Computed values

Task: estimate the N12 result for AgCuAl2Te4 (I-42m) (remark: doubtful).
Answer: ⟨ε∞⟩ 9.089 and zero-frequency electronic refractive index (directional average) 3.015

Task: estimate the PBEsol result for Rb2SnBr5Cl (I4mm) (remark: doubtful).
Answer: ⟨ε∞⟩ 3.513 and zero-frequency electronic refractive index (directional average) 1.874

Q: What does r2SCAN+D3(BJ)-ATM give for Cs2KLi3Se3O12 (Imm2)?
A: The ⟨ε∞⟩ is 2.268 and the zero-frequency electronic refractive index (directional average) is 1.506.

Task: estimate the PBEsol result for CsSrCaO6I (R3).
Answer: ⟨ε∞⟩ 3.381, zero-frequency electronic refractive index (directional average) 1.839 and optical anisotropy Δn (ne − no) -0.036